## trigonal Cu₂AgPd₃ (P3̄m1)
r2SCAN results
volume: 14 Å³ per atom

## orthorhombic BiPd₃ (Pmma)
HSE12 results
calculated band gap: 0.0 eV

## orthorhombic Ti₂HfN₂ (Immm)
PBEsol results
formation energy: -1.7 eV per atom

## trigonal Pb₂K₂AsSb (P3m1)
LDA results
remark: doubtful: the gap is so narrow that the bands may be inverted
mean electron effective mass: 0.26 electron masses

## Ca6YSe8 (I4/mmm), Ta substituting for Ca, 1 in 12
r2SCAN results
density of states within about 0.4 eV of the Fermi level: 0.247 states/eV per atom

## tetragonal Pd₂Ti (I4/mmm), In on the Ti site (In_Ti), 1 in 9
MS-PBEl results
density of states within about 0.4 eV of the Fermi level: 0.602 states/eV per atom

## cubic Zn₁₅NbSe₁₆ (I4̄3m)
PBEsol+U results
remark: doubtful
largest spin moment on one atom: 0.809 μB

## monoclinic SnGeSTe (Pm), 2D slab, 1 layer
r²SCAN+rVV10 results
remark: doubtful
ionization potential: 4.8 eV

## tetragonal Ga₃InRh₄Ca₂ (P4̄m2), neutral vacant Ga site (Va_Ga) (5-fold site), 30-atom cell
N12 results
density of states within about 0.4 eV of the Fermi level: 0.502 states/eV per atom

## tetragonal PtRhRu₂ (110) (P4mm), 3.8 Å film
WC results
work function: 5.1 eV

## rhombohedral Al₂CuAg₂ (112̄0) (R3m), 8.6 Å film
HSE06 results
remark: doubtful: it includes the strain energy of another functional's geometry
surface energy: 1.0 J/m²

## monoclinic AlCo₂FeC (P2/m), Ni on the Fe site (Ni_Fe), 1 in 6
r²SCAN+rVV10 results
density of states within about 0.4 eV of the Fermi level: 0.509 states/eV per atom
spin polarisation near the Fermi level: -27.81 %
net spin moment of the cell: 22.2 μB
largest spin moment on one atom: 2.214 μB

## hexagonal NiHfP (112̄0) (P6₃/mmc), 3.7 Å film
PBEsol results
surface energy: 2.2 J/m²

## Al₂CaTe₄, film, in (100) orientation,, about 12 Å thick (on the ordered crystal's own axes), with Se for the outermost Te
MS-B86bl results
ionization potential: 5.8 eV

## orthorhombic In₃B₂PAs₄ (100) (Imm2), 5.7 Å film
HSE06 results
calculated band gap: 0.0 eV

## tetragonal GaPt₈ (I4/mmm)
PET-OMat-S (machine-learned potential) results
elastic constant C44: 67.87 GPa
Poisson's ratio (Hill average): 0.407
longitudinal speed of sound in a polycrystal: 3.854 km/s
transverse speed of sound in a polycrystal: 1.527 km/s
elastic Debye temperature: 206.8 K

## monoclinic SnZrS₄ (C2/c), 2D slab, 2 layers
HSE06+D3 results
mean distance to the nearest neighbour: 2.522 Å
height between the outermost atoms: 9.018 Å
mean spacing of the layers: 6.102 Å

## monoclinic Zn₂Ca₃As₄ (010) (C2/m), 6.2 Å film
r²SCAN+SOC results
electron affinity: 3.5 eV

## orthorhombic WMnO₄ (Cmcm), neutral interstitial W (Wᵢ), 36-atom cell
HSE06 results
remark: not the ground state
calculated widest gap near the Fermi level: 1.775 eV
calculated gap between filled and empty levels: 1.775 eV
net spin moment of the cell: 30 μB
largest spin moment on one atom: 4.391 μB

## Ca2MgCu3As4 (C222), Ag substituting for Cu (4-fold site), 1 in 9
LDA results
density of states within about 0.4 eV of the Fermi level: 0.148 states/eV per atom

## MnAgZn (P4/nmm), neutral Zn vacancy, 24-atom cell, from the pure elements
PET-OMat-S (machine-learned potential) results
formation energy: 1.3 eV

## tetragonal Cu₄Sc₃Y (P4/mmm), Zr on the Sc site (Zr_Sc) (site 3 of 3), 1 in 12
HSE06 results
remark: doubtful: the average over energy may be far from the value at the Fermi level itself, and can even change the other way
density of states within about 0.4 eV of the Fermi level: 0.562 states/eV per atom

## tetragonal Tl₂SeBr₆ (101) (I4/m), 5.9 Å film
LDA results
calculated smallest direct gap: 1.961 eV

## monoclinic In₃AgAu₆ (P2₁/m), neutral vacant In site (Va_In) (next to 1 Ag and 8 Au), 40-atom cell
PBEsol results
density of states within about 0.4 eV of the Fermi level: 0.328 states/eV per atom

## tetragonal CuPd₂Fe (110) (P4/mmm), 7.7 Å film
r2SCAN results
remark: doubtful
spin polarisation near the Fermi level: -49.72 %

## Ag₂Pt, film, in (101̄1) orientation,, about 11 Å thick ({511} on the underlying cubic axes)
PBEsol results
work function: 4.8 eV

## CsBaIrH6 (F-43m), (110) surface, 11.7 Å film
HSE06 results
calculated band gap: 3.8 eV

## tetragonal Ti₂Cd₂Tl₃CsO₈ (P4̄)
LDA results
remark: doubtful: it relaxed to a cell whose proportions differ from the given one's by over 8%
volume: 17 Å³ per atom

## tetragonal HgCs₂F₅ (P4/mmm), neutral vacant F site (Va_F) (5-fold site), 32-atom cell
PBEsol results
density of states within about 0.4 eV of the Fermi level: 0.398 states/eV per atom

## Sn₂Ca₄N, film, in (001) orientation,, about 7 Å thick (on the ordered crystal's own axes), with Mg for the outermost Ca
HSE06 results
remark: doubtful
work function: 4.0 eV

## cubic BaSi₂, Sr on the Ba site (Sr_Ba), 1 in 16
PET-OMat-S+D3(BJ) (machine-learned potential) results
substitution energy: -0.1 eV

## Mo₃W₂Se₁₀, 2D slab
LDA results
ionization potential: 5.6 eV